According to AM05, PbTiTa$_{2}$Se$_{8}$ [Cm, monoclinic] (remark: doubtful: it includes the strain energy of another functional's geometry) has a formation energy per atom of -0.6 eV atom⁻¹.